DFT results

the reactant complex of the gas-phase abstraction Rh(Me-amd)(CO)2 + O → Rh(CH3NC(CH2)NCH3)(CO)2 + OH, triplet; Me-amd: N,N'-dimethylacetamidinate | ωB97M-V//ωB97X-D3(BJ) (remark: not checked against measurements) | H(298 K) − ΣH(free reactants, 298 K) -100.1 kJ/mol
reactant complex of the gas-phase protolysis Ti(N(CH3)2)2Cl2 + CH3OH → Ti(N(CH3)2)(CH3O)Cl2 + HN(CH3)2, spin-zero state | ωB97M-V//ωB97X-D3(BJ) (remark: not checked against measurements) | H(298 K) − ΣH(free reactants, 298 K) -41.3 kJ/mol
intermediate of the gas-phase protolysis Ir(hfac)(CO)2 + HI → IrI(CO)2 + Hhfac, singlet, whose only reacting bonds are the old Ir-O and the new Ir-I; Hhfac: hexafluoroacetylacetone (enol), hfac: hexafluoroacetylacetonate | PBE0-D3(BJ)//ωB97X-D3(BJ) (remark: not checked against measurements) | H(298 K) − ΣH(free reactants, 298 K) -70.2 kJ/mol
reactant complex of the gas-phase protolysis MoO2(acac)2 + CH3OH → MoO2(CH3O)(acac) + Hacac, singlet; Hacac: acetylacetone (enol), acac: acetylacetonate | PBE0-D3(BJ)//ωB97X-D3(BJ) (remark: not checked against measurements) | H(298 K) − ΣH(free reactants, 298 K) -35.4 kJ/mol
product complex of the gas-phase protolysis InCp + HI → InI + CpH, spin-zero state | PW6B95-D3(BJ)//ωB97X-D3(BJ) (remark: not checked against measurements) | H(298 K) − ΣH(free reactants, 298 K) -78.4 kJ/mol
the product complex of the gas-phase protolysis GaClF2 + HCl → GaCl2F + HF, singlet | ωB97M-V//ωB97X-D3(BJ) (remark: not checked against measurements) | H(298 K) − ΣH(free reactants, 298 K) -71.1 kJ/mol
intermediate of the gas-phase reaction Mo(N(CH3)2)4 + Si(NH2)4 → Mo(N(CH3)2)3(NH2) + Si(NH2)3(N(CH3)2), singlet, with both the old and the new bonds; second reactant: a molecular model of an amino group; surface modeled: silicon nitride | PW6B95-D3(BJ)//ωB97X-D3(BJ) (remark: not checked against measurements; spin-contaminated) | H(298 K) − ΣH(free reactants, 298 K) -9.6 kJ/mol
reactant complex of the gas-phase oxygen transfer Ir(Me-amd)(CO) + N2O → IrO(Me-amd)(CO) + N2, singlet; Me-amd: N,N'-dimethylacetamidinate | r2SCAN-D4//ωB97X-D3(BJ) (remark: not checked against measurements; strong spin-orbit coupling is left out) | H(298 K) − ΣH(free reactants, 298 K) -137.1 kJ/mol
the product complex of the gas-phase protolysis Ni(EtCp)2 + CH3OH → Ni(CH3O)(EtCp) + EtCpH, triplet; EtCpH: 1-ethylcyclopentadiene | r2SCAN-D4//ωB97X-D3(BJ) (remark: not checked against measurements) | H(298 K) − ΣH(free reactants, 298 K) 45.5 kJ/mol
intermediate of the gas-phase reaction Hf(CH3O)3Cp + Si(OH)3(Si(OH)3) → Hf(Si(OH)3)(CH3O)2Cp + Si(OH)3(OCH3), singlet, whose only reacting bonds are the old Hf-O and the new Si-O; second reactant: a molecular model of an oxygen vacancy, which is an Si-Si bond; surface modeled: silica | PBE0-D3(BJ)//ωB97X-D3(BJ) (remark: not checked against measurements) | H(298 K) − ΣH(free reactants, 298 K) -22.6 kJ/mol
product complex of the gas-phase protolysis Rh(CH2CHCHCH2)Cp + PH3 → Rh(CH2CHCHCH2)(PH2) + CpH, spin-zero state | r2SCAN-D4//ωB97X-D3(BJ) (remark: not checked against measurements) | H(298 K) − ΣH(free reactants, 298 K) 15.4 kJ/mol
the product complex of the gas-phase protolysis WCl4F + HF → WCl3F2 + HCl, doublet | ωB97M-V//ωB97X-D3(BJ) (remark: not checked against measurements; strong spin-orbit coupling is left out) | H(298 K) − ΣH(free reactants, 298 K) -57.8 kJ/mol
the reactant complex of the gas-phase protolysis GeCl2(OH)2 + H2O → GeCl(OH)3 + HCl, singlet | r2SCAN-D4//ωB97X-D3(BJ) (remark: not checked against measurements) | H(298 K) − ΣH(free reactants, 298 K) -33.3 kJ/mol
pre-reaction complex of the gas-phase protolysis RhF6 + HCOOH → Rh(HCOO)F5 + HF, quartet electronic state | PBE0-D3(BJ)//ωB97X-D3(BJ) (remark: not checked against measurements) | H(298 K) − ΣH(free reactants, 298 K) -70.2 kJ/mol
product complex of the gas-phase ligand exchange Ir(hfac)(CO)2 + SiH3N(CH3)2 → Ir(N(CH3)2)(CO)2 + SiH3OC(CF3)(CHC(CF3)(O)), singlet; hfac: hexafluoroacetylacetonate | PBE0-D3(BJ)//ωB97X-D3(BJ) (remark: not checked against measurements) | H(298 K) − ΣH(free reactants, 298 K) -30.4 kJ/mol
reactant complex of the gas-phase protolysis TiCpCl3 + N2H4 → Ti(NH2NH)CpCl2 + HCl, spin-zero state | ωB97M-V//ωB97X-D3(BJ) (remark: not checked against measurements) | H(298 K) − ΣH(free reactants, 298 K) -48.1 kJ/mol
product complex of the gas-phase ligand exchange Ni(acac)2 + Al(CH3)2Cl → Ni(acac)Cl + Al(acac)(CH3)2, triplet; acac: acetylacetonate | PBE0-D3(BJ)//ωB97X-D3(BJ) (remark: not checked against measurements; a ground state's spin is unsure) | H(298 K) − ΣH(free reactants, 298 K) -137.1 kJ/mol
the product complex of the gas-phase ligand exchange TaH(CH3O)4 + AlH3 → TaH2(CH3O)3 + AlH2(CH3O), singlet | PBE0-D3(BJ)//ωB97X-D3(BJ) (remark: not checked against measurements) | H(298 K) − ΣH(free reactants, 298 K) -156.0 kJ/mol
the reactant complex of the gas-phase abstraction Rh(EtCp)(CO)2 + NH2 → Rh(cyclo[C(CHCH3)CHCHCHCH])(CO)2 + NH3, doublet | PW6B95-D3(BJ)//ωB97X-D3(BJ) (remark: not checked against measurements) | H(298 K) − ΣH(free reactants, 298 K) -18.7 kJ/mol
reactant complex of the gas-phase abstraction Cu(hfac)(cod) + OH → Cu(cyclo[CH2CH2CHCHCH2CHCHCH])(hfac) + H2O, doublet; cod: 1,5-cyclooctadiene, hfac: hexafluoroacetylacetonate | r2SCAN-D4//ωB97X-D3(BJ) (remark: not checked against measurements) | H(298 K) − ΣH(free reactants, 298 K) -135.5 kJ/mol
intermediate in the gas-phase formation of MoHBr(CO)5 from Mo(CO)5 and HBr via oxidative addition, in the singlet state, with the new bonds and those yet to be cleaved | ωB97M-V//ωB97X-D3(BJ) (ωB97X-V for some structures) (remark: not checked against measurements) | H(298 K) − ΣH(free reactants, 298 K) -46.9 kJ/mol
the product complex of the gas-phase protolysis YCl3 + HI → YCl2I + HCl, singlet | ωB97M-V//ωB97X-D3(BJ) (remark: not checked against measurements) | H(298 K) − ΣH(free reactants, 298 K) -51.1 kJ/mol
pre-reaction complex of the gas-phase protolysis BBr3 + CH3CH2OH → BBr2OCH2CH3 + HBr, spin-zero state | PW6B95-D3(BJ)//ωB97X-D3(BJ) (remark: not checked against measurements) | H(298 K) − ΣH(free reactants, 298 K) -56.0 kJ/mol
intermediate of the gas-phase protolysis Ti(N(CH3)2)2Cl2 + N2H4 → Ti(N(CH3)2)2(NH2NH)Cl + HCl, S = 0, reacting bonds present: only the original H-N and the newly formed Ti-N | ωB97M-V//ωB97X-D3(BJ) (remark: not checked against measurements) | H(298 K) − ΣH(free reactants, 298 K) -3.0 kJ/mol